orthorhombic NbTiSe₄ in Cmmm; MACE-MPA-0 (machine-learned potential); lowest optical phonon at the zone centre (negative if imaginary): 23.95 cm⁻¹
tetragonal ZnLiCsF₄ in P4/mmm, at 8 GPa; PET-OMAD-S (machine-learned potential); volume: 14 Å³/atom
CuPt-ordered GaInP₂; MACE-MPA-0 (machine-learned potential); volume: 24 Å³/atom
orthorhombic NbTiSi₂ in Cmmm, +2.4% biaxial strain in the (001) plane, other dimensions held; PBEsol; lowest optical phonon at the zone centre (negative if imaginary): 54.55 cm⁻¹